Calculations on orthorhombic K4Ca2Cd2Bi3Sb in Fmm2 with DFT-HSE06 yield an energy of formation of -0.67 eV per atom.
Calculations on hexagonal ZnAl3 in P-6m2 with DFT-PBEsol yield a bulk modulus of 79 GPa.